Simulation summary

r2SCAN gives TiHf₂B₆ (space group No. 194) an E_form of -1.06 eV/atom.
r2SCAN+D4 predicts that TiZr₂Se₆ (space group No. 164) has an E_form of -1.47 eV/atom.